DFT results

r²SCAN gives Co5GaAl2B2 (P4/mbm) an Al quadrupolar coupling magnitude of 3.64 MHz, a highest-frequency Al NQR line of 1.03 MHz, a principal EFG component V_zz at the B site of -0.55 ×10²¹ V/m², an EFG asymmetry parameter η at the B site of 0.61, a B quadrupolar coupling magnitude of 0.536 MHz and a highest-frequency B NQR line of 0.284 MHz.
r²SCAN gives TaMnCo (Imma) a Mn quadrupolar coupling magnitude of 19.0 MHz, a highest-frequency Mn NQR line of 5.59 MHz, a principal EFG component V_zz at the Co site of -5.55 ×10²¹ V/m², an EFG asymmetry parameter η at the Co site of 0.92, a Co quadrupolar coupling magnitude of 56.3 MHz and a highest-frequency Co NQR line of 11.0 MHz.